Computed values

[MACE-MPA-0 (machine-learned potential)] Fe3Ni4W (space group No. 139): formation energy = -0.04 eV/atom
[HSE06] InNaSe2 (space group No. 122): computed smallest direct gap = 2.429 eV
[r²SCAN] AlIrLiNb (space group No. 215): density = 9.237 g/cm³, mean distance to the nearest neighbour = 2.605 Å, lattice constant a = 6.122 Å
[evGW0@r2SCAN] ordered Ta1.5Nb0.5O5 (space group No. 8): computed smallest direct gap = 3.403 eV
[r²SCAN] AgCoCu3 (space group No. 160), ε_biax = -2% in the (0001) plane: lattice constant a = 2.563 Å, lattice constant c = 32.62 Å, density = 9.591 g/cm³, mean distance to the nearest neighbour = 2.537 Å, shortest distance from Co to its first shell of neighbours = 2.534 Å, longest distance from Co to its first shell of neighbours = 2.563 Å
[PBEsol] Ge4NiRu3 (space group No. 6): density of states within about 0.2 eV of the Fermi level = 0.483 states/eV per atom
[mBEEF] ordered Rb2MgSn0.5Si0.5 (space group No. 38): volume = 41.2 Å³/atom
[PBEsol] Cd3Zn8 (space group C2/m), on the lattice of Au3Zn8: density of states within about 0.4 eV of the Fermi level = 0.298 states/eV per atom